Calculated properties

Compound, Symmetry, System, Theory, Remark, Result
AlN, -, "complex formed by Zr incorporated on the Al sublattice and Zn incorporated on the Al sublattice, charge +1, spin 1/2, about Cs symmetry, nucleus: Zr with 5 N at 2.03 to 2.93 Å, part of the defect, 4.98 Å from the atom with the most spin", HSE06, the isotropic part is numerically unsure by about 3 MHz; the isotropic part lacks core polarization, a_iso(⁹¹Zr) -9.67 MHz
amorphous indium gallium zinc oxide with an atomic ratio of In:Ga:Zn = 5:1:6, -, "In atom (neighbours O at 2.09, 2.18, 2.19 and 2.27 Å; nearest metal Zn at 3.03 Å; 1.96 Å from the defect) with the most spin in its sphere at an O vacancy with one H 3.5 Å away (charge 0; as H on metal; the missing O was bonded to 3 In; the metals nearest to the vacant site are In at 2.0 Å, In at 2.3 Å, In at 2.5 Å, In at 2.8 Å and Zn at 3.4 Å)", r2SCAN, not checked against measurements; a learned potential made the glass; it may ionize in a larger cell; this method's Ga and In couplings were 30 to 70% too small in two measured radicals; the isotropic part lacks core polarization; this form is never the stable one in HSE06, A_iso(¹¹⁵In) 2819 MHz; smallest-magnitude principal value of the ¹¹⁵In hyperfine tensor 2742 MHz; A_mid(¹¹⁵In) (hyperfine principal value of intermediate magnitude) 2749 MHz; principal value of A(¹¹⁵In) with the largest magnitude 2965 MHz
clean Cu(100) surface, -, "Si atom (in Cl3Si; bonded to 3 Cl, and to Cu of the surface) of reacted SiCl4 (split into Cl3Si (on Cu) and Cl (on Cu)), coverage 0.99 per nm²", RPBE ΔSCF on r2SCAN+rVV10 geometries, not checked against measurements; other products may be lower, shift in Si 2p3/2 core ionisation energy (binding energy plus adsorbate-free surface work function) relative to silicon attached to 4 Cl in SiCl4 gas -4.05 eV
"SiO2(101) (α-cristobalite, 4.9 single silanols/nm²)", -, "reaction O-Zr(NEtMe)(OH)2* + H2O → O-Zr(OH)3* + HNEtMe (co-reactant's ligand exchange; following O-H* + Zr(NEtMe)4 → O-Zr(NEtMe)3* + HNEtMe and then O-Zr(NEtMe)3* + H2O → O-Zr(NEtMe)2(OH)* + HNEtMe and then O-Zr(NEtMe)2(OH)* + H2O → O-Zr(NEtMe)(OH)2* + HNEtMe; the grafted Zr is bonded to one O and one OH of the surface), 1.63 nm² cell", rev-vdW-DF2//r2SCAN+rVV10, not checked against measurements, E(pre-reaction complex) − E(surface) − E(gas-phase reactant) -0.63 eV; net energy change from isolated reactants to isolated products -0.52 eV; relative energy of the adsorbed product state before desorption (separated reactants = 0) -1.51 eV; desorption energy E_des of the gaseous product 0.99 eV
a-MgSiO3, -, "reaction Mg-O + H2 → Mg-H + H-O of one molecule with one Mg-O bond, at one 1.99 Å bond picked as typical, with the attacked Mg bonded to 5 O, and the leaving O to 1 Si and 2 Mg at angles of 121° and 145° to the bond", rev-vdW-DF2 on r2SCAN+rVV10 geometries, not checked against measurements; a learned potential made the glass; the search is unsure in glasses with a metal, ΔE(free molecule + empty glass → pre-reaction complex) 0.30 eV
homogeneous gas-phase protolytic reaction between AlH(CH3)2 and CH3SH producing AlH(CH3S)(CH3) and CH4, -, -, ωB97X-D3(BJ), -, entropy of the singlet transition state relative to the separated reactants at 298 K and 1 bar -171.7 J/(mol K); ZPE correction to the singlet barrier height measured from the isolated reactants 2.6 kJ mol⁻¹
clean (100) surface of CaO, -, "reaction Ca* + 2 HCl(g) + NH3(g) → Ca vacancy holding 2 H + CaCl2(NH3)(g) at a top Ca atom (originally bonded to 5 O), 1.37 nm² cell", ωB97M-V//r2SCAN+rVV10, not checked against measurements, overall reaction energy per atom removed -0.87 eV
the gas-phase protolysis NbCl5 + CH3CH2OH → Nb(CH3CH2O)Cl4 + HCl, -, -, ωB97X-D3(BJ), -, "d(Nb-Cl) for the reacting bond of reactant 1 2.30 Å; Mayer bond order of the reacting Nb-Cl bond in the first reactant 1.13; Nb partial charge in the first reactant (Hirshfeld scheme) 0.74 e; bond distance d(H–O) (reactant 2, reacting bond) 0.96 Å; H-O Mayer BO (reacting bond, reactant 2) 0.98"
H_O (one H on an O site) in amorphous In-Si-Zn oxide with In:Si:Zn = 3:1:2, -, -, HSE06, "a learned potential made the glass; not checked against measurements; leaves out levels buried in the valence band; some of its traps are shallow in r2SCAN, and may ionise in a larger cell", "scatter (standard deviation) over sites of the occupied Kohn-Sham defect level, q = -1 0.33 eV"
monoclinic ZrO2, -, "complex formed by Ge incorporated on the Zr sublattice and C incorporated on the O sublattice, charge -2, at a 4-fold site of O, C1 symmetry", PBEsol at r2SCAN's lattice, -, C-Ge bond distance at the defect site 1.895 Å
hexagonal La2O3, -, "complex formed by Sr incorporated on the La sublattice and Hf incorporated on the La sublattice, charge +1, spin 1/2, about C1 symmetry, nucleus: La with 8 O at 2.34 to 2.86 Å, 2.81 Å from the atom with the most spin", HSE06, "a lower, rearranged state exists", atomic spin population (Voronoi partitioning) -0.006 electrons; spin-up minus spin-down p occupation in the atom's PAW sphere -0.001 electrons; atomic d spin population ρd (PAW sphere) -0.002 electrons; atomic f spin population ρf (PAW sphere) -0.001 electrons
α-Al2O3, R-3c, "Ca on Al's site next to a vacancy of Al, charge -3, spin 1/2, about C1 symmetry, nucleus: O with 2 Al at 1.79 to 1.83 Å and 1 Ca at 2.07 Å, with the most spin", HSE06, -, ¹⁷O isotropic hyperfine coupling constant -79.8 MHz; anisotropic ¹⁷O hyperfine coupling constant b (A∥ = a + 2b) -106 MHz; ¹⁷O quadrupolar coupling constant CQ -12.5 MHz; asymmetry parameter η 0.29; atomic spin population (Voronoi partitioning) 0.673 electrons; local s-channel spin population (PAW-sphere projection) 0.014 electrons
"SiH2(NEt2)2 adsorbed on W(110), with half a layer of O in threefold hollows (2×1)", -, "coverage 0.59 per nm², intact", r2SCAN+rVV10, "at best metastable, as a reacted form is lower in r2SCAN+rVV10", "adsorption-induced deformation energy of the surface 0.65 eV; E(adsorbate in adsorbed geometry) − E(relaxed free adsorbate) 1.54 eV; adsorbate-surface interaction energy E_int at the adsorbed geometry -3.99 eV; E_ads,nl (nonlocal dispersion part of the adsorption energy) -1.01 eV"
solution equilibrium [Co(C2H7NO)(H2O)4]^3+ + C2H7NO <=> [Co(C2H7NO)2(H2O)2]^3+ + 2 H2O with water as the solvent, -, "ligand, in any protonation state: ethanolamine", PBE0-D3(BJ)/SMD//B3LYP-D4 with no outer waters, the same calculation in ωB97M-V/SMD missed its lab check; the method's mean absolute error on like measurements is 10.0 log units, base-10 logarithm of the binding constant K at 25 °C 15.8
Si dangling bond with two Ge back bonds and one O back bond near the interface between a HfO2/SiO2 stack and Si0.75Ge0.25(001) strained to the Si lattice constant, -, "0.4 Å into the Si0.75Ge0.25 from interface 4, the lower (001) face of Si0.75Ge0.25 against SiO2, total charge 0, reaction: Si• + HF → Si-F + H", r2SCAN+rVV10, one path at one site in one model; an end point may not be fully relaxed; not checked against measurements, "ΔE of reaction, isolated reactants to isolated products -0.42 eV"
isolated Cr atom on substrate-free 1H-MoSe2 single layer with two side-by-side through-thickness Se divacancies, -, at the transition state for passing through, r2SCAN+rVV10, -, distortion energy of the sheet 0.56 eV